According to r2SCAN+rVV10, C13H13ClCuN2O3 [P-1] has an absolute value of the nuclear quadrupole coupling constant of chlorine of 20.1 MHz and a highest Cl NQR frequency of 10.6 MHz. According to DFT (r2SCAN), In2NaF7 [Cmmm] has an absolute value of the nuclear quadrupole coupling constant of indium of 41.1 MHz and a highest In NQR frequency of 6.31 MHz. At the DFT (r2SCAN) level, Ca2Ag3Zn4In [P-4m2] shows an absolute value of the nuclear quadrupole coupling constant of indium of 120 MHz and a highest In NQR frequency of 20.1 MHz. According to DFT (r2SCAN), CaMg4Au2 [P42/mnm] has an absolute value of the nuclear quadrupole coupling constant of magnesium of 5.79 MHz and a highest Mg NQR frequency of 1.65 MHz. At the DFT (r2SCAN) level, CrNbB4 [P6/mmm] shows an absolute value of the nuclear quadrupole coupling constant of chromium of 11.1 MHz, a highest Cr NQR frequency of 5.57 MHz, a zz component of the B electric-field-gradient tensor in its principal axis system of 0.36 ×10²¹ V/m², an asymmetry parameter of the electric field gradient at B of 0.00, an absolute value of the nuclear quadrupole coupling constant of boron of 0.357 MHz and a highest B NQR frequency of 0.179 MHz. At the DFT (r2SCAN) level, Tm2Co2Al [Immm] shows an absolute value of the nuclear quadrupole coupling constant of aluminum of 10.3 MHz and a highest Al NQR frequency of 2.82 MHz. At the r2SCAN+rVV10 level, AuBaSb [I4_1md] shows an absolute value of the nuclear quadrupole coupling constant of antimony of 348 MHz and a highest Sb NQR frequency of 104 MHz. At the r2SCAN+U level, CoMnB2O5 [P-1] shows an absolute value of the nuclear quadrupole coupling constant of manganese of 18.8 MHz and a highest Mn NQR frequency of 5.55 MHz. According to DFT (r2SCAN), Ni2B [I4/mcm] has an absolute value of the nuclear quadrupole coupling constant of boron of 0.785 MHz and a highest B NQR frequency of 0.392 MHz. According to DFT (r2SCAN), Ga2Au2MgBa [P-3m1] has an absolute value of the nuclear quadrupole coupling constant of magnesium of 4.15 MHz, a highest Mg NQR frequency of 1.25 MHz, a zz component of the Ga electric-field-gradient tensor in its principal axis system of 5.60 ×10²¹ V/m², an asymmetry parameter of the electric field gradient at Ga of 0.00, an absolute value of the nuclear quadrupole coupling constant of gallium of 23.2 MHz and a highest Ga NQR frequency of 11.6 MHz. At the DFT (r2SCAN) level, InPd2Er2 [P4/mbm] shows an absolute value of the nuclear quadrupole coupling constant of indium of 178 MHz and a highest In NQR frequency of 29.6 MHz. According to DFT (r2SCAN), ScRhIn [P-62m] has an absolute value of the nuclear quadrupole coupling constant of indium of 189 MHz and a highest In NQR frequency of 31.2 MHz. At the DFT (r2SCAN) level, Ta2Ti4C5 [C2/m] shows an absolute value of the nuclear quadrupole coupling constant of tantalum of 1765 MHz and a highest Ta NQR frequency of 376 MHz. According to r2SCAN+rVV10, La6Ge2AsS3 [C2/m] has an absolute value of the nuclear quadrupole coupling constant of arsenic of 14.0 MHz and a highest As NQR frequency of 7.30 MHz. According to DFT (r2SCAN), In3TiZr4 [I4/mmm] has an absolute value of the nuclear quadrupole coupling constant of titanium of 32.9 MHz and a highest Ti NQR frequency of 7.04 MHz. At the DFT (r2SCAN) level, La2Au4GaSn3 [P-4m2] shows an absolute value of the nuclear quadrupole coupling constant of gallium of 22.2 MHz and a highest Ga NQR frequency of 11.1 MHz.